Calculated properties

## CrTiSi2C4 [No. 156]
MACE-MPA-0 (machine-learned potential) results
Hill shear modulus: 78.68 GPa
polycrystalline Young's modulus (Hill): 202.0 GPa
elastic stiffness coefficient c11: 286.6 GPa
elastic stiffness coefficient c12: 102.0 GPa
elastic stiffness coefficient c13: 81.22 GPa
elastic stiffness coefficient c33: 296.7 GPa